Simulation summary

Ge3Hf3N8 in R-3m / rSCAN / volume: 12 Å³/atom
cubic MoLiKCl6 in F-43m / SevenNet-l3i5 (machine-learned potential) / lowest optical phonon at the zone centre (negative if imaginary): -201.2 cm⁻¹